Compound  Symmetry  Theory  Remark  Heat of formation [eV per atom]
Ba2AlNbO6  P4/mmm  HSE06 hybrid DFT  -  -3.04
Ti2SO2  C2  DFT-LDA  doubtful: it includes the strain energy of another functional's geometry  -2.55
HfSnPt2Se8  P2/m  r²SCAN+D3(BJ)  -  -0.68
Ir2PtNiAl2  P4mm  DFT (PBEsol)  -  -0.54